r²SCAN+rVV10 with HSE06 band edges predicts that single-layer PbI2 contacted by Pd(111) (remark: the sheet didn't stay whole; this method failed a lab check: a barrier's change between two contacts, against spectra) has a hole barrier height of 1.80 eV.

r²SCAN predicts that Cd3 O2 S14 Zn13 in P-4m2 has a ΔHf of -0.99 eV atom⁻¹.